Calculated properties

crystal, space group, system, theory, remark, result, expt.
marcasite-type RuP2, -, (100) in-plane biaxial strain of +1.5%, PBEsol, -, elastic strain energy 7.407 meV/atom; half-trace of the in-plane stress tensor (compression negative) 5.533 GPa, -
HgSiO3, C2/m, -, PBE+D3(BJ), -, lattice constant a 14.10 angstrom; unit cell dimension b 2.954 angstrom; unit-cell parameter c 6.186 angstrom; D_calc 7.145 g/cm³; mean NN distance 1.769 angstrom; β (conventional cell) 93.74 deg, -
Au, R-3m, -, PBEsol, -, D_calc 19.23 g/cm³; mean NN distance 2.865 angstrom; lattice constant a 2.865 angstrom; unit-cell parameter c 21.54 angstrom; mean distance d_avg of the 12 nearest atoms from the Au site 2.887 angstrom, "Au (ccp, Fm-3m): density = 19.32 g/cm³ (293 K)"
CoPt, Pm-3m, -, EAM (force field), doubtful: the cell is unstable against strain in DFT, G_Hill 40.94 GPa; modulus of elasticity (Hill average) 116.0 GPa; C11 245.6 GPa; C12 226.7 GPa; C44 95.85 GPa; Hill-averaged Poisson ratio 0.417, "CoPt (phase not stated): Young's modulus = 196.13 GPa (tempered after quenching, partly ordered)"
Pd3NiGeSi3, Pm, -, PBEsol, -, D_calc 7.807 g/cm³; mean NN distance 2.386 angstrom; lattice constant a 5.508 angstrom; unit cell dimension b 3.432 angstrom; unit-cell parameter c 6.017 angstrom; β (conventional cell) 90.02 deg, -
LiMg2Ag, Fm-3m, "ε_[111] = -0.75%, uniaxial", r2SCAN, -, average DOS within approximately ±0.2 eV of the Fermi level 0.317 states/eV per atom; ⟨vF⟩ 11.03 10⁵ m/s; elastic strain energy 0.543 meV/atom; longitudinal stress in uniaxial tension (+) or compression (−) -0.788 GPa, -
SrY2SnO6, R32, -, SevenNet-l3i5+D3(BJ) (machine-learned potential), -, frequency of the lowest Γ-point optical mode (negative values denote imaginary frequencies) -183.7 cm^-1, -
HfSnSiGeTe8, -, sheet, revPBE, doubtful, CBM depth below vacuum 4.54 eV, -
Cs2Cd2Cl3Br3, P-6m2, (10-10) in-plane biaxial strain of +1%, PBE, -, V/N 35.6 Å³/atom, -
WMoTe4, -, 2D sheet, PBE, -, ionization potential (IP) 4.71 eV, -
t-ZrO2, -, -, LAK, -, calculated electronic band gap 4.69 eV, band gap = 5.8 eV (tetragonal)
LuRu3B2, P6/mmm, -, rSCAN, -, average DOS within approximately ±0.2 eV of the Fermi level 0.600 states/eV per atom, -
MgNiFe4O8, R3m, -, r2SCAN, not the ground state, largest single-site spin moment (m_max) 4.152 μ_B, -
WHf3Se2Te6, P3m1, -, rev-vdW-DF2, -, average DOS within approximately ±0.4 eV of the Fermi level 0.448 states/eV per atom, -
CuHfTiBi3, Pmm2, -, PBEsol, -, formation enthalpy -0.09 eV atom⁻¹, -
BaCu2O2, I41/amd, (100) in-plane biaxial strain of -4.5%, r2SCAN, -, calculated smallest valence-to-conduction band gap at the same k-point 1.302 eV, -